Simulation summary

TiIrAs (P-62m) by MS-PBEl → average volume per atom 15 Å^3/atom